Simulation summary

According to r2SCAN, CaFe2O4-type BaLa2O4 has an electronic band gap at the r2SCAN level without SOC of 3.59 eV.

At the r2SCAN level, C12H14O2S in #4 shows an electronic band gap at the r2SCAN level without SOC of 2.59 eV.

At the r2SCAN level, sodium silver zinc fluoride (NaAgZnF4) in #74 shows an electronic band gap at the r2SCAN level without SOC of 2.24 eV.

According to r2SCAN, CaHfWO6 in P-31c has an electronic band gap at the r2SCAN level without SOC of 3.89 eV.

At the r2SCAN level, calcium cerium arsenide (CaCeAs2) in #166 shows an electronic band gap at the r2SCAN level without SOC of 0.72 eV.

At the r2SCAN level, C6H8O4 in #2 shows an electronic band gap at the r2SCAN level without SOC of 3.43 eV.

According to r2SCAN, La2O5S2Zr2 in #139 has an electronic band gap at the r2SCAN level without SOC of 2.65 eV.

At the r2SCAN level, thallium iodate (TlIO3) in #160 shows an electronic band gap at the r2SCAN level without SOC of 3.09 eV.

According to r2SCAN, C12H44N4O16P4 in #2 has an electronic band gap at the r2SCAN level without SOC of 6.54 eV.

At the r2SCAN level, Rb2SrV4O12 in P4/nbm shows an electronic band gap at the r2SCAN level without SOC of 3.19 eV.

At the r2SCAN level, cesium silver chloride (CsAg2Cl3) in #71 shows an electronic band gap at the r2SCAN level without SOC of 2.09 eV.

According to r2SCAN, cesium rubidium indium bromide (Cs2Rb3InBr6) in #12 has an electronic band gap at the r2SCAN level without SOC of 3.61 eV.